r²SCAN+U run on NpInPb2Br8 (P2/m, monoclinic) finished: volume = 38.2 Å³/atom
r²SCAN run on KAmO3 (Pm-3m) finished: volume = 15.2 Å³/atom